Calculated properties

r2SCAN meta-GGA gives BaCa2Bi2O7 (I4/mmm) a computed band-gap energy of 0.00 eV. r2SCAN meta-GGA predicts that AgInGa₆ (Pmm2, no. 25) has a dip position in the reflection spectrum of 710 nm and a minimum reflectance of the dip of 79 %. r²SCAN+U gives LiSrVF₆ (P312, no. 149) an electron effective mass me* along the c direction of 49 m0. r2SCAN meta-GGA predicts that LaIr₂P (Cmcm, no. 63) has an electron occupation of the 3p subshell per phosphorus atom of 3.4 and an occupied P 3p band centre relative to EF of -5.86 eV. r²SCAN+rVV10 gives Cu-MOF-74 (C₈H₂Cu₂O₆) a volume per atom of 22.2 Å³/atom. r²SCAN+rVV10 gives Ba2PtIn (Cm) a bulk modulus of 17 GPa. r2SCAN meta-GGA gives AgZnIn (P3m1) a volume per atom of 19.0 Å³/atom. HSE06 hybrid DFT gives C₁₀H₁₂CuN₈S₂ (P2₁/c, no. 14) a computed band-gap energy of 3.21 eV. r2SCAN meta-GGA predicts that Y₆Rh₂Ag (Immm, no. 71) has a DOS(EF) of 0.95 per eV per atom. r²SCAN+rVV10 gives BaAuCrTe₃ (P2₁/m, no. 11) an antiferromagnetic transition temperature of 104 K, a TMF of 335 K, a Curie-Weiss temperature θCW of 299 K, a magnon energy bandwidth of 90 meV and a spin-wave velocity vsw (maximum) of 7.1 km s⁻¹. r2SCAN meta-GGA gives SrMg₂Al (Cmcm, no. 63) a CIE L* of 87, a CIE 1976 a* coordinate of -2, a CIELAB b* of 0.00 and a colour coordinate C* (CIELAB) of 2. r²SCAN+U predicts that Li₂AgCrF₈ (Cmmm, no. 65) has an average Bader charge of Li of 0.93 e, an average Bader charge of Ag of 1.27 e, an average Bader charge of Cr of 2.34 e and an average Bader charge of F of -0.68 e.